First-principles data

Task: estimate the HSE06 ΔSCF result for a Hf atom (bonded to 5 O at 1.93 to 2.19 Å and 1 H at 2.32 Å; bonded to the added H; 1.4 Å into the amorphous HfO2 from the interface) at an O vacancy with added H (charge +1; at the interface) in a stack of all-amorphous HfO2-on-SiO2 stack (remark: atoms' shifts narrowly missed their lab check; one small model of the interface; the frozen core made Hf's shifts 21% too large in test molecules).
Answer: Hf 4f binding energy shift relative to the average inside the defect-free amorphous HfO2 0.27 eV